Task: estimate the DFT-LDA result for Cu$_{6}$HfSb [P4/mmm, No. 123].
Answer: density of states within about 0.2 eV of the Fermi level 0.356 states/eV per atom

Q: What does r²SCAN give for PdSn [Pnma] (-0.75% uniaxial strain along [100])?
A: The density of states within about 0.2 eV of the Fermi level is 0.234 states/eV per atom, the energy relative to the unstrained cell is 0.182 meV/atom and the uniaxial stress, positive in tension is -0.514 GPa.

Q: What does HSE give for Mo2WNi3AlGe2 [Pm]?
A: The density of states within about 0.2 eV of the Fermi level is 0.468 states/eV per atom.

Q: What does SG4 give for C$_{3}$Hf$_{2}$W$_{2}$ [C2/m, No. 12] (at the lattice parameters of Hf$_{2}$Ta$_{2}$C$_{3}$)?
A: The density of states within about 0.2 eV of the Fermi level is 0.408 states/eV per atom.

Task: estimate the GGA-PBEsol result for CoRh$_{3}$ [Pm-3m, No. 221] ([110] axis strained by +1.5%, remaining dimensions unchanged).
Answer: density of states within about 0.2 eV of the Fermi level 1.510 states/eV per atom, mean Fermi velocity 3.337 10⁵ m/s, spin polarisation near the Fermi level -1.79 %, largest spin moment on one atom 1.830 μB, magnetocrystalline anisotropy (positive for an easy axis) -0.003 meV/atom and magnetocrystalline anisotropy per volume (positive for an easy axis) -0.035 MJ/m³

Q: What does rSCAN give for AlAu$_{2}$BaSn [P4/nmm, No. 129] (pressurized to 2 GPa)?
A: The density of states within about 0.2 eV of the Fermi level is 0.515 states/eV per atom.

Q: What does GGA-PBEsol give for Np$_{2}$Rh$_{2}$Sn [P4/mbm, No. 127] (uniaxial [001] strain of +2%)?
A: The density of states within about 0.2 eV of the Fermi level is 2.745 states/eV per atom, the spin polarisation near the Fermi level is 79.14 %, the largest spin moment on one atom is 3.346 μB, the energy relative to the unstrained cell is 1.676 meV/atom and the uniaxial stress, positive in tension is 1.231 GPa.

Q: What does PBEsol+D3(BJ) give for CsBe4Bi3 [P4/mmm]?
A: The density of states within about 0.2 eV of the Fermi level is 0.072 states/eV per atom.

Task: estimate the SOGGA result for O$_{2}$PdRh delafossite ([0001] axis strained by -2.4%, remaining dimensions unchanged).
Answer: density of states within about 0.2 eV of the Fermi level 0.147 states/eV per atom, energy relative to the unstrained cell 10.65 meV/atom and uniaxial stress, positive in tension -12.03 GPa

Task: estimate the r²SCAN result for Ag$_{2}$GaLa$_{4}$Mg [R-3m, No. 166].
Answer: density of states within about 0.2 eV of the Fermi level 1.136 states/eV per atom

Q: What does GGA-PBEsol give for CrCu2ZnN [P4/mmm]?
A: The density of states within about 0.2 eV of the Fermi level is 0.508 states/eV per atom, the spin polarisation near the Fermi level is 25.86 %, the shear modulus (Hill average) is 73.66 GPa, the Young's modulus (Hill average) is 191.9 GPa, the elastic constant C11 is 256.7 GPa and the elastic constant C12 is 87.61 GPa.

Q: What does GGA-PBEsol give for Au$_{2}$CuSb [P4/mmm, No. 123] (at the lattice parameters of Au$_{2}$CuBi) (remark: doubtful)?
A: The density of states within about 0.2 eV of the Fermi level is 0.306 states/eV per atom.